Calculated properties

formula  symmetry  case  theory  remark  result
VFe2Cu  I-4m2  -  MACE-MPA-0 (machine-learned potential)  -  volume 11.7 Å³ per atom
Sb₂Te  P4/nmm  -  LDA  doubtful: it includes the strain energy of another functional's geometry  energy of formation 0.19 eV per atom
CoPt₂Ni  P2/m  +2.4% biaxial strain in the (001) plane  SevenNet-l3i5 (machine-learned potential)  without LO-TO splitting  top optical phonon 248 cm⁻¹
Nb6Mo  C2/m  -  MACE-MPA-0 (machine-learned potential)  -  volume 17.8 Å³ per atom